r²SCAN shifted to the HSE06 gap + spin-orbit coupling gives RbSrI2Cl (P4/mmm, No. 123) a refractive index n (λ → ∞) of 1.72, a high-frequency relative permittivity of 2.95, a refractive index at 589 nm of 1.76, an optical birefringence (λ → ∞) of 0.043, a birefringence value (Δn) at λ = 589 nm of 0.051 and an Abbe no. of 26.
r²SCAN shifted to the HSE06 gap + spin-orbit coupling predicts that SrBi2SnS6 (R3, No. 146) has a refractive index n (λ → ∞) of 3.07, a high-frequency relative permittivity of 9.41, a refractive index at 589 nm of 3.82, an optical birefringence (λ → ∞) of 0.065, a birefringence value (Δn) at λ = 589 nm of 0.032 and an energy at which direct absorption first reaches 1 per micrometre of 1.56 eV.
r²SCAN+U shifted to the HSE06 gap gives ZnMnIrO6 (P-31c, No. 163) a refractive index n (λ → ∞) of 3.07, a high-frequency relative permittivity of 9.43, a refractive index at 589 nm of 3.81, an optical birefringence (λ → ∞) of 0.426, a birefringence value (Δn) at λ = 589 nm of 1.170 and an energy at which direct absorption first reaches 1 per micrometre of 1.72 eV.
r²SCAN+rVV10 shifted to the HSE06 gap predicts that C10H12I8N2Te (C2/c) has a refractive index n (λ → ∞) of 2.81, a high-frequency relative permittivity of 7.89, a refractive index at 589 nm of 2.50, an optical birefringence (λ → ∞) of 0.942, a birefringence value (Δn) at λ = 589 nm of 0.594 and an energy at which direct absorption first reaches 1 per micrometre of 1.54 eV.